Simulation summary

[HSE06 on r2SCAN geometries (VASP)] elemental silicon (Fd-3m, cubic), Fe interstitial at an extrinsic (111) SF, charge 0 (remark: not checked against measurements): segregation energy (on the site in or beside the fault that is lowest in r2SCAN, but not in this method, negative if bound) = 0.110 eV
[RPBE on rescaled r2SCAN geometries (VASP)] metallic silver (Fm-3m, cubic), Mg substituting for Ag at the (111) coherent twin boundary (remark: not checked against measurements): E_seg at the site nearest the fault plane, negative for binding = -0.009 eV
[r2SCAN (VASP)] aluminum monophosphide (F-43m, cubic), Li interstitial at the (111) ISF, charge +1 (remark: not checked against measurements; uncertain by about 0.005 eV from the potential step across the fault): minimum segregation energy over sites in the planar fault, for the side of the polar fault on which the defect has the lower energy, negative if bound to the fault = 0.100 eV, dopant segregation energy at the most favorable site near the fault, taken from the side of the polar fault with the lower dopant energy, negative values meaning segregation is favored = -0.001 eV
[PBEsol on r2SCAN geometries] columbium (Im-3m, cubic), Pt substituting for Nb at the (112) coherent twin boundary, after sliding sideways from the ideal structure (remark: not checked against measurements): E_seg at the site nearest the fault plane, negative for binding = 0.061 eV
[BEEF-vdW on rescaled rev-vdW-DF2 geometries] Nb in place of one Al atom 2.9 Å below the Al-terminated NiAl(100) surface (remark: the same calculation in rev-vdW-DF2 missed its lab check on pure metals): energy change on moving the impurity to this site from an equivalent site 5.7 Å below the surface = -0.22 eV
[PBEsol on r2SCAN geometries] ruthenium monoaluminide (Pm-3m, cubic), Si substituting for Ru at the unstable stacking fault for [001] slip on the (110) plane (remark: not checked against measurements; the straight path's top, though a path that relaxes sideways is lower): E_seg at the site nearest the fault plane, negative for binding = -0.113 eV, segregation energy on the site near the fault that is lowest in r2SCAN but not in this method, negative if bound = -0.022 eV
[RPBE on rescaled rev-vdW-DF2 geometries] Co/Si-terminated CoSi(100) with one Co atom 3.0 Å below the surface replaced by Pd (remark: the same calculation in rev-vdW-DF2 missed its lab check on pure metals): energy change on moving the impurity to this site from an equivalent site 4.3 Å below the surface = -0.12 eV
[PBEsol on r2SCAN geometries] hafnium metal (P63/mmc, hexagonal), As replacing Hf at the I2 fault, (0001) plane, (remark: not checked against measurements): E_seg at the site nearest the fault plane, negative for binding = -0.467 eV
[rev-vdW-DF2] N-terminated (10-11) surface of epsilon-phase TaN containing one S-on-Ta point defect at a depth of 0.6 Å, S relaxes off the site (remark: this method missed its lab check on pure metals; metastable, as the impurity lies over 1 eV lower away from the site; reference state: metastable, as a structure with a displaced host atom lies over 1 eV lower): energy change on moving the impurity to this site from an equivalent site 3.7 Å below the surface = -6.09 eV
[RPBE on rescaled rev-vdW-DF2 geometries] Sc in place of one Cu atom 1.0 Å below the Al-terminated θ-CuAl2(001) surface, Sc relaxes off the site (remark: the same calculation in rev-vdW-DF2 missed its lab check on pure metals; a whole plane shifted sideways, so it may depend on the slab's size; reference state: in this small cell a structure with slid planes lies lower): energy change on moving the impurity to this site from an equivalent site 3.5 Å below the surface = -0.98 eV